- gaseous NiO2, name: nickel dioxide: r²SCAN-D4//ωB97X-D3(BJ) (remark: a ground state's spin is unsure) adiabatic ionization energy (AIE) 10.45 eV
- gaseous GaMe2(NC4H8), name: dimethyl(pyrrolidino)gallium: ωB97M-V//ωB97X-D3(BJ) (remark: not checked against measurements) adiabatic ionization energy (AIE) 7.15 eV
- gaseous CH3CH2CHCH2CH2CH3: ωB97M-V//ωB97X-D3(BJ) (remark: not checked against measurements) adiabatic ionization energy (AIE) 6.86 eV
- gaseous NbH2, name: niobium dihydride: r²SCAN-D4//ωB97X-D3(BJ) (remark: not checked against measurements) AIE (cation rearranges) 7.18 eV, EA_v 1.04 eV, adiabatic electron affinity (AEA) 1.11 eV, anion VDE 1.17 eV
- gaseous allyl, name: allyl radical: CCSD(T)//ωB97X-D3(BJ) adiabatic ionization energy (AIE) 8.09 eV, adiabatic electron affinity (AEA) 0.47 eV
- gaseous Ni(MeCp)H, name: hydrido(methylcyclopentadienyl)nickel: B2GP-PLYP-D3(BJ)//ωB97X-D3(BJ) (remark: not checked against measurements; spin-contaminated) adiabatic ionization energy (AIE) 7.86 eV
- gaseous Si(SiMe3)Cl2, name: dichloro(trimethylsilyl)silicon: PBE0-D3(BJ)//ωB97X-D3(BJ) adiabatic ionization energy (AIE) 6.79 eV
- gaseous AlMe(dmp), name: (3-dimethylaminopropyl)(methyl)aluminium: ωB97M-V//ωB97X-D3(BJ) (remark: not checked against measurements) adiabatic ionization energy (AIE) 4.51 eV